Simulation summary

When TaMoW2B2 (Cmmm) is calculated with r2SCAN, the average distance from Mo to its 15 nearest neighbors is 2.801 Å. When TaMo3W4B4 (Amm2) is calculated with r2SCAN, the average distance from Mo to its 15 nearest neighbors is 2.781 Å.